Computed values

The (100) surface of CdP2 (space group Pna21) was studied in r²SCAN, where its ionization potential (IP) equals 4.8 eV.

the Sc$_{2}$HfS$_{5}$(100) surface (space group C2/m) was studied in r2SCAN+rVV10, where its ionization potential (IP) equals 6.4 eV.

the Li$_{4}$Au$_{2}$Te$_{3}$(0001) surface (space group P$\bar{3}$m1) was studied in r2SCAN+D4, where its ionization potential (IP) equals 5.0 eV.

the Ca$_{2}$TiO$_{4}$(100) surface (space group Fd$\bar{3}$m) was studied in r²SCAN, where its ionization potential (IP) equals 5.7 eV.

The (001) surface of ZnPbP8 (space group P4/nmm) was studied in r²SCAN, where its ionization potential (IP) equals 4.3 eV.

the 2H-elemental silicon(21$\bar{3}$0) surface was studied in r²SCAN, where its ionization potential (IP) equals 5.1 eV. When Si (Fd-3m) is measured, the ionisation energy is 5.33 eV.

Within r2SCAN+rVV10, the (0001) surface of MoSi2N4 (space group P63/mmc) is found to have an ionization potential (IP) of 5.4 eV.

Within r²SCAN, the K$_{2}$HfO$_{3}$(110) surface (space group Cmcm) is found to have an ionization potential (IP) of 3.6 eV.

The (11-20) surface of K6CdTl6Pb6 (space group R-3) was studied in r²SCAN, where its ionization potential (IP) equals 2.3 eV.

The (0001) surface of CdHfS3 (space group R-3) was studied in r²SCAN, where its ionization potential (IP) equals 6.5 eV.

Within r²SCAN, the (001) surface of Y2Bi4O8Te (space group P4/mmm) is found to have an ionization potential (IP) of 5.1 eV.

the PbAs$_{2}$O$_{6}$(0001) surface (space group P$\bar{3}$1m) was studied in r²SCAN, where its ionization potential (IP) equals 5.6 eV.

the TlSc$_{2}$PS$_{2}$(0001) surface (space group P$\bar{3}$m1) was studied in r²SCAN, where its ionization potential (IP) equals 3.8 eV.

the PoSe$_{3}$(010) surface (space group Cmcm) was studied in r2SCAN+rVV10, where its ionization potential (IP) equals 4.7 eV.

Within r²SCAN, the Zn$_{2}$VN$_{3}$(100) surface (space group Cmc2$_{1}$) is found to have an ionization potential (IP) of 5.4 eV.

Within r²SCAN, the LiAlSiTe$_{4}$(100) surface (space group I$\bar{4}$) is found to have an ionization potential (IP) of 5.4 eV.